Computed values

We ran DD-PBE0 on r2SCAN geometries on an excess Mo atom in BPSG with B:P:Si = 3:2:14 (charge state q = 0, arithmetic mean over cells) (remark: not checked against measurements; the glass is a bond-switching model; an electronic state is unsure; a lower path may be missing) and found that its barrier to migrate 10 Å from its lowest site is 4.12 eV.